{"compound": "ScCuIn₂", "space_group": "I4/mmm", "method": "DFT-r2SCAN", "colour CIELAB (L*)": 82, "colour CIELAB (a*)": -3, "colour CIELAB (b*)": 2, "colour CIELAB (C*)": 3}
{"compound": "beta-SrSi2", "space_group": "I41/amd", "method": "DFT-r2SCAN", "colour CIELAB (L*)": 72, "colour CIELAB (a*)": 9, "colour CIELAB (b*)": 10, "colour CIELAB (C*)": 13}
{"compound": "Hf₂Ga₂Al", "space_group": "C2/m", "method": "DFT-r2SCAN", "colour CIELAB (L*)": 76, "colour CIELAB (a*)": 1, "colour CIELAB (b*)": 3, "colour CIELAB (C*)": 3}
{"compound": "LaCuZn", "space_group": "P-62m", "method": "DFT-r2SCAN", "colour CIELAB (L*)": 82, "colour CIELAB (a*)": 1, "colour CIELAB (b*)": 1, "colour CIELAB (C*)": 2}
{"compound": "Ca₂Mg₃Au₉", "space_group": "C222", "method": "DFT-r2SCAN", "colour CIELAB (L*)": 87, "colour CIELAB (a*)": -4, "colour CIELAB (b*)": 5, "colour CIELAB (C*)": 7}
{"compound": "Mn₂NbGa", "space_group": "Fm-3m", "method": "DFT-r2SCAN", "colour CIELAB (L*)": 75, "colour CIELAB (a*)": 4, "colour CIELAB (b*)": -1, "colour CIELAB (C*)": 4}
{"compound": "LaCr₄N₄", "space_group": "I4/m", "method": "DFT-r2SCAN", "colour CIELAB (L*)": 73, "colour CIELAB (a*)": 0.00, "colour CIELAB (b*)": 6, "colour CIELAB (C*)": 6}
{"compound": "Sc3CuAu2In3", "space_group": "P-62m", "method": "DFT-r2SCAN", "colour CIELAB (L*)": 78, "colour CIELAB (a*)": -1, "colour CIELAB (b*)": 7, "colour CIELAB (C*)": 7}
{"compound": "B2 TiCo", "space_group": "Pm-3m", "method": "DFT-r2SCAN", "colour CIELAB (L*)": 75, "colour CIELAB (a*)": 2, "colour CIELAB (b*)": -6, "colour CIELAB (C*)": 6}
{"compound": "ScRh3Al2", "space_group": "P4/mmm", "method": "DFT-r2SCAN", "colour CIELAB (L*)": 74, "colour CIELAB (a*)": 1, "colour CIELAB (b*)": 6, "colour CIELAB (C*)": 6}
{"compound": "RuAl14", "space_group": "P42/mnm", "method": "DFT-r2SCAN", "colour CIELAB (L*)": 92, "colour CIELAB (a*)": 1, "colour CIELAB (b*)": 1, "colour CIELAB (C*)": 1}
{"compound": "alpha-CeAl₃", "method": "DFT-r2SCAN", "colour CIELAB (L*)": 80, "colour CIELAB (a*)": 1, "colour CIELAB (b*)": 3, "colour CIELAB (C*)": 3}
{"compound": "CaRh₂P₂", "space_group": "I4/mmm", "method": "DFT-r2SCAN", "colour CIELAB (L*)": 75, "colour CIELAB (a*)": 2, "colour CIELAB (b*)": 7, "colour CIELAB (C*)": 7}
{"compound": "Cs₃AgPb₂Br₉", "space_group": "P-3m1", "method": "r2SCAN+rVV10", "colour CIELAB (L*)": 37, "colour CIELAB (a*)": 0.00, "colour CIELAB (b*)": -9, "colour CIELAB (C*)": 9}
{"compound": "V₁₂IrGe₃", "space_group": "Pmmm", "method": "DFT-r2SCAN", "colour CIELAB (L*)": 83, "colour CIELAB (a*)": 0.00, "colour CIELAB (b*)": 3, "colour CIELAB (C*)": 3}
{"compound": "ScZrCu", "space_group": "Fmmm", "method": "DFT-r2SCAN", "colour CIELAB (L*)": 83, "colour CIELAB (a*)": 4, "colour CIELAB (b*)": 8, "colour CIELAB (C*)": 9}
{"compound": "Ti2MnPt", "space_group": "P4/mmm", "method": "DFT-r2SCAN", "colour CIELAB (L*)": 79, "colour CIELAB (a*)": -1, "colour CIELAB (b*)": -2, "colour CIELAB (C*)": 2}
{"compound": "Fe₂NiCu", "space_group": "Pmmm", "method": "DFT-r2SCAN", "colour CIELAB (L*)": 82, "colour CIELAB (a*)": -1, "colour CIELAB (b*)": 4, "colour CIELAB (C*)": 4}
{"compound": "La₃Mg₃IrPd₂", "space_group": "P-62m", "method": "DFT-r2SCAN", "colour CIELAB (L*)": 76, "colour CIELAB (a*)": 11, "colour CIELAB (b*)": 5, "colour CIELAB (C*)": 12}
{"compound": "MgPtTe2", "space_group": "Immm", "method": "r2SCAN+rVV10", "colour CIELAB (L*)": 73, "colour CIELAB (a*)": -1, "colour CIELAB (b*)": 5, "colour CIELAB (C*)": 5}
{"compound": "GaZrSe", "space_group": "I4/mmm", "method": "DFT-r2SCAN", "colour CIELAB (L*)": 72, "colour CIELAB (a*)": 1, "colour CIELAB (b*)": 2, "colour CIELAB (C*)": 3}
{"compound": "SrAg₂", "space_group": "Imma", "method": "DFT-r2SCAN", "colour CIELAB (L*)": 85, "colour CIELAB (a*)": -3, "colour CIELAB (b*)": 0.00, "colour CIELAB (C*)": 3}
{"compound": "Sc3PdSe", "space_group": "Cmcm", "method": "DFT-r2SCAN", "colour CIELAB (L*)": 66, "colour CIELAB (a*)": 7, "colour CIELAB (b*)": 4, "colour CIELAB (C*)": 7}
{"compound": "Ba₂MgPd₂Al", "space_group": "Ibam", "method": "r2SCAN+rVV10", "colour CIELAB (L*)": 81, "colour CIELAB (a*)": 3, "colour CIELAB (b*)": 3, "colour CIELAB (C*)": 4}